First-principles data

At the r2SCAN+rVV10 level, a free-standing (101) film of 8 cation layers cut from polar orthorhombic (Pca21) Hf0.5Zr0.5O2 (polar axis c, Hf and Zr in alternate planes, with 3 H2O taken up on each face per 37 Å² cell) (remark: not checked against measurements; the bare film is only metastable; it may have no barrier to the lower form; sensitive to the arrangement of H; only metastable) shows a change in ionisation energy from the bare film (from the bulk band edge, mean of both faces) of -0.40 eV. According to one-shot HSE06 on r2SCAN+rVV10 orbitals and geometries, a freestanding HfO2 membrane with (111) faces and 8 cation layers, derived from the polar oIII polymorph (Pca2_1) (polar axis c, with 4 × (O replaced by 2 F) on each face per 45 Å² cell) (remark: not checked against measurements) has a change in ionisation energy from the bare film (from the bulk band edge, mean of both faces) of 1.39 eV. At the one-shot HSE06 on r2SCAN+rVV10 orbitals and geometries level, an unsupported (11-20) nanosheet of 10 cation layers taken from the wurtzite polymorph of AlN (P6_3mc) (with 4 H2O taken up on each face per 27 Å² cell) (remark: not checked against measurements; some molecules are loosely bound and turn easily; sensitive to the arrangement of H) shows a change in ionisation energy from the bare film (from the bulk band edge, mean of both faces) of -0.23 eV. At the one-shot HSE06 on r2SCAN+rVV10 orbitals and geometries level, a substrate-free film with 6 layers of cations cut parallel to (-201) from a theta-phase Al2O3 crystal (C2/m) (indexed on a 11.8 × 2.9 × 5.6 Å cell, 2×1 cell, with 2 H2O taken up on each face per 41 Å² cell) (remark: not checked against measurements; sensitive to the arrangement of H) shows a change in ionisation energy from the bare film (from the bulk band edge, mean of both faces) of -0.22 eV.